Ag2ZnHfTe4 [I-4] | HSE06 | mean electron effective mass 0.46 m_e
Ga4N3P [P3m1, #156] | PBEsol | density of states within about 0.2 eV of the Fermi level 0.057 states/eV per atom
TiSiO4 (titanium orthosilicate) [Cmmm, #65] | HSE06 | calculated band gap 2.66 eV
K2PdF3Cl [Amm2] | PET-MAD-S 1.6 (machine-learned potential) | formation energy -2.21 eV/atom
intermetallic Hf2MoAl3 [R-3m, #166] | PBEsol | formation energy -0.39 eV/atom
Ca2SiSe4 [Ama2, #40] | LDA | mean electron effective mass 0.50 m_e
K2YO6I [Fm-3m, #225] | LDA | shear modulus (Hill average) 80.23 GPa | Young's modulus (Hill average) 199.8 GPa | elastic constant C11 294.9 GPa | elastic constant C12 48.45 GPa | elastic constant C44 59.80 GPa
rubidium gold bromide (Rb4AuBr3) [Cmmm, #65] | r2SCAN+D4 | mean electronic relative permittivity 2.690 | long-wavelength refractive index (mean over directions) 1.640
sodium cadmium indium bromide (NaCd2InBr6) [R3, #146] | PBEsol | bulk modulus 28 GPa
Zr2SnS2Se4 [P3m1, #156] | LDA (remark: doubtful: it includes the strain energy of another functional's geometry) | formation energy -1.08 eV/atom
scandium indium gallium nitride (Sc2InGa2N5) [I4mm, #107] | LDA (remark: doubtful: it includes the strain energy of another functional's geometry) | formation energy -1.02 eV/atom
As (arsenic) [R-3m, #166] | r2SCAN+D3(BJ) | highest zone-centre vibration of the computed cell 350.3 cm⁻¹
cesium rubidium sulfide (CsRb3S2) [P-4m2, #115] | PET-OMat-S (machine-learned potential) | formation energy -1.01 eV/atom
aluminum gallium telluride (AlGa3Te6) [P1, #1] | rSCAN | mean electron effective mass 0.23 m_e
SnGe7C4 [P3m1, #156], uniaxial [11-20] strain of -0.5% | HSE06 | calculated band gap 0.00 eV
intermetallic WAl [P-6m2, #187], constrained to the TiAl lattice | r2SCAN | calculated band gap 0.00 eV
intermetallic Ta2V3Cr [R-3m, #166], constrained to the Zr2V3Cr lattice | PBEsol | calculated band gap 0.00 eV
intermetallic Ni3In [P63/mmc, #194], (11-20) plane strained biaxially by +1.5% | PBEsol | volume 12.7 Å³/atom
TaPt [Pmma] | OFR2 | calculated band gap 0.00 eV; vs measured: TaPt (phase not stated): band gap = 0 eV (a metal, no gap)
intermetallic ZrPd2Au [I4/mmm, #139], external pressure of 10 GPa | r2SCAN (remark: without LO-TO splitting) | highest zone-center phonon frequency 197 cm-1
La2PdPtIn2Ga4 [C222] | MACE-MPA-0 (machine-learned potential) | formation energy -0.68 eV/atom
HfGeSe4 [I41/a, #88] | SevenNet-l3i5 (machine-learned potential) | lowest optical phonon at the zone centre (negative if imaginary) 41.25 cm⁻¹
In2Ga3P2As3 [Imm2, #44], (001) plane strained biaxially by +2% | optB88-vdW | volume 25.8 Å³/atom
magnesium zinc oxide (MgZnO2) [P4/mmm, #123], uniaxial [110] strain of +0.5% | SCAN+rVV10 | volume 9.4 Å³/atom